Computed values

HSE06 on r²SCAN geometries gives an O atom (bonded to 2 In, 1 Ga and 1 Zn; 3.35 Å from the defect) at an O vacancy holding one H (charge +1; as H on metal; the missing O was bonded to 3 In and 1 Ga; nearest metals In at 2.2 Å, Ga at 2.3 Å, In at 2.3 Å, In at 2.7 Å and Ga at 3.6 Å) in amorphous InGaZnO4 (remark: such values missed their lab check; a learned potential made the glass) an oxygen-17 quadrupolar coupling C_Q of -2.22 MHz.